DFT results

Crystal; Symmetry; System; Functional; Work function [eV]
rhombohedral Zr₃CN; R3̄, #148; (0001) surface plane, slab thickness = 21.1 Å; DFT (PBEsol); 4.67